Calculated properties

a-SiO2 with OH coverage of 4.1 nm⁻², C atom (in a molecule with no bond to the surface; bonded to 3 H and C) of intact adsorbed RuCpEt(CO)2, θ = 0.69 nm⁻² | r²SCAN ΔSCF on r²SCAN+rVV10 geometries (remark: not checked against measurements; one small patch, and a learned potential made the glass; the surface is metastable, as it has a lower form) | core-level C 1s binding-energy shift (relative to C bonded to 3 H and C in gaseous RuCpEt(CO)2) -0.40 eV | initial-state part of the C 1s shift (relative to C bonded to 3 H and C in gaseous RuCpEt(CO)2) 0.20 eV | final-state (screening) part of the C 1s shift (relative to C bonded to 3 H and C in gaseous RuCpEt(CO)2) -0.60 eV